First-principles data

- LaPd5As2 (lanthanum palladium arsenide) [Immm, No. 71]: r2SCAN absorption of a small sphere in water (400 to 700 nm) 19 μm²/μm³, absorption of a small sphere in water (700 to 1350 nm) 6.9 μm²/μm³
- Sr2Rh3CuGa4 [P-4m2]: r2SCAN absorption of a small sphere in water (400 to 700 nm) 23 μm²/μm³, absorption of a small sphere in water (700 to 1350 nm) 4.9 μm²/μm³
- intermetallic Ag5AuGa2 [Immm, No. 71]: r2SCAN absorption of a small sphere in water (400 to 700 nm) 17 μm²/μm³, absorption of a small sphere in water (700 to 1350 nm) 3.0 μm²/μm³
- Ba4MgZn [P4/mmm]: r2SCAN absorption of a small sphere in water (400 to 700 nm) 38 μm²/μm³, absorption of a small sphere in water (700 to 1350 nm) 7.9 μm²/μm³
- intermetallic Pd2Ag5Au2 [P-1, No. 2]: r2SCAN absorption of a small sphere in water (400 to 700 nm) 27 μm²/μm³, absorption of a small sphere in water (700 to 1350 nm) 4.7 μm²/μm³
- V4ZnInC2 (vanadium zinc indium carbide) [P-6m2, No. 187]: r2SCAN absorption of a small sphere in water (400 to 700 nm) 13 μm²/μm³, absorption of a small sphere in water (700 to 1350 nm) 4.8 μm²/μm³
- intermetallic CuAg2 [P4/nmm, No. 129]: r2SCAN absorption of a small sphere in water (400 to 700 nm) 38 μm²/μm³, absorption of a small sphere in water (700 to 1350 nm) 0.62 μm²/μm³
- intermetallic MgRhBi2 [P-3m1, No. 164]: r2SCAN absorption of a small sphere in water (400 to 700 nm) 18 μm²/μm³, absorption of a small sphere in water (700 to 1350 nm) 3.8 μm²/μm³
- ScPd5Al2 [I4/mmm]: r2SCAN absorption of a small sphere in water (400 to 700 nm) 12 μm²/μm³, absorption of a small sphere in water (700 to 1350 nm) 5.5 μm²/μm³
- intermetallic La2Ag2In3 [Cmcm, No. 63]: r2SCAN absorption of a small sphere in water (400 to 700 nm) 22 μm²/μm³, absorption of a small sphere in water (700 to 1350 nm) 6.1 μm²/μm³
- Ti5RhIr6 [Immm]: r2SCAN absorption of a small sphere in water (400 to 700 nm) 7.2 μm²/μm³, absorption of a small sphere in water (700 to 1350 nm) 3.0 μm²/μm³
- intermetallic Hf4AgAu [P4/mmm, No. 123]: r2SCAN absorption of a small sphere in water (400 to 700 nm) 12 μm²/μm³, absorption of a small sphere in water (700 to 1350 nm) 4.8 μm²/μm³
- Ba4Ag3Zn [Pmm2]: r2SCAN absorption of a small sphere in water (400 to 700 nm) 41 μm²/μm³, absorption of a small sphere in water (700 to 1350 nm) 6.9 μm²/μm³
- intermetallic Mg2NiIn [P63/mmc, No. 194]: r2SCAN absorption of a small sphere in water (400 to 700 nm) 13 μm²/μm³, absorption of a small sphere in water (700 to 1350 nm) 5.2 μm²/μm³
- Y3Te2S [C2/m, No. 12]: r²SCAN+rVV10 absorption of a small sphere in water (400 to 700 nm) 27 μm²/μm³, absorption of a small sphere in water (700 to 1350 nm) 8.3 μm²/μm³
- intermetallic Mg3In5Ga3 [P-62m, No. 189]: r2SCAN absorption of a small sphere in water (400 to 700 nm) 6.9 μm²/μm³, absorption of a small sphere in water (700 to 1350 nm) 1.1 μm²/μm³
- CuPdSe2 [Pmna]: r2SCAN absorption of a small sphere in water (400 to 700 nm) 19 μm²/μm³, absorption of a small sphere in water (700 to 1350 nm) 6.0 μm²/μm³
- intermetallic AgSn [P63/mmc, No. 194]: r2SCAN absorption of a small sphere in water (400 to 700 nm) 9.5 μm²/μm³, absorption of a small sphere in water (700 to 1350 nm) 1.9 μm²/μm³
- intermetallic Hf2NbZn [P4/mmm, No. 123]: r2SCAN absorption of a small sphere in water (400 to 700 nm) 14 μm²/μm³, absorption of a small sphere in water (700 to 1350 nm) 4.3 μm²/μm³
- Pd2TiIn [Fm-3m]: r2SCAN absorption of a small sphere in water (400 to 700 nm) 15 μm²/μm³, absorption of a small sphere in water (700 to 1350 nm) 6.9 μm²/μm³
- Hf3Ga4 [Cmcm]: r2SCAN absorption of a small sphere in water (400 to 700 nm) 13 μm²/μm³, absorption of a small sphere in water (700 to 1350 nm) 6.1 μm²/μm³
- intermetallic Ti6ZnBi [P-6m2, No. 187]: r2SCAN absorption of a small sphere in water (400 to 700 nm) 16 μm²/μm³, absorption of a small sphere in water (700 to 1350 nm) 4.7 μm²/μm³
- intermetallic Ti5Al2Sn [I4/mmm, No. 139]: r2SCAN absorption of a small sphere in water (400 to 700 nm) 16 μm²/μm³, absorption of a small sphere in water (700 to 1350 nm) 4.9 μm²/μm³
- Sr3Y3ScS8 (strontium yttrium scandium sulfide) [R-3m, No. 166]: r2SCAN absorption of a small sphere in water (400 to 700 nm) 2.9 μm²/μm³, absorption of a small sphere in water (700 to 1350 nm) 25 μm²/μm³